Calculated properties

[PBEsol] substitutional Mn on the Si site at the Σ3 (112)[1-10] symmetric tilt grain boundary in CoSi2 (fluorite structure), solute coverage of one atom per 1.04 nm² (remark: not checked against measurements): lowest segregation energy, referenced to a substitutional site in bulk CoSi2 (negative values favour segregation) = -0.63 eV
[r²SCAN] Cl substituted on the Co sublattice at the Si-terminated CoSi2(111) ‖ Ti(0001) coincidence interface, 0.86 nm² of interface per solute atom, supercell with 7:12 surface cells, rotation angle 10.9°, in-plane strains in Ti of -2.2% and -2.2% (remark: not checked against measurements; an idealized interface, with no sites tried inside the Ti; the partner has distorted; a lower, rearranged form isn't counted; may depend strongly on the coverage; the host has moments that may be an artifact; the interface was relaxed in a higher electronic state): lowest segregation energy, referenced to a substitutional site in bulk CoSi2 (negative values favour segregation) = -0.44 eV
[RPBE] Mg substituting for Si at the coincidence interface of Si-terminated CoSi2(111) with Ta-terminated WC-type TaN(0001), one solute atom per 0.86 nm², matched at 7:12 surface cells, rotated by 10.9°, TaN strained by -2.2% and -2.2% (remark: not checked against measurements; an idealized interface, with no sites tried inside the TaN): lowest segregation energy, referenced to a substitutional site in bulk CoSi2 (negative values favour segregation) = -0.83 eV